With r2SCAN with semicore states, we obtain for an O atom (bonded to 2 In, 1 Ga and 1 Zn at 1.85 to 2.51 Å) in amorphous InGaZnO4 (cooled at 3 K/ps) (defect-free, quenched sample 3) (remark: such values missed their lab check; a learned potential made the glass; the sign means little, as η is near 1) an electric quadrupole coupling constant C_Q of the O-17 nucleus of 3.72 MHz.